With hybrid DFT (HSE06), we obtain for the platinum–aluminum complex (PtSi–AlSi) in diamond cubic Si (charge 0, spin 1/2, about C1 symmetry, nucleus: Si with 4 Si at 2.35 to 2.36 Å, 3.77 Å from the atom with the most spin) (remark: the isotropic part lacks core polarization) a ²⁹Si HFC Axx (principal value of smallest magnitude) of -15.0 MHz, an intermediate-magnitude principal value of the ²⁹Si hyperfine tensor of -15.6 MHz and a largest-magnitude principal value of the ²⁹Si hyperfine tensor of -28.0 MHz.